DFT results

Calculations on N diffusion along the coincidence interface of Ru(0001) with N-terminated TiN(111) (surface cell ratio 16:13, misorientation 13.9°, ε1 = 0.3% and ε2 = 0.3% in TiN) with RPBE (remark: the same calculation in r2SCAN missed its lab check; an idealized interface) yield an energy of the substitutional N above the most stable state of N there of 0.11 eV.